Calculated properties

K₂NaLiNb₄O₈ (P-3m1, No. 164), substrate: MgO(111) | r²SCAN+rVV10 | in-plane strain for the best simple epitaxial match to (111)-oriented MgO 0.10 % | lattice mismatch strain on MgO(111) (best symmetry-preserving match) 0.10 % | ε_misfit for the best simple lattice match to MgO(111) without symmetry breaking 0.10 % | minimum matching area on MgO(111) within 2% lattice mismatch 8 Å²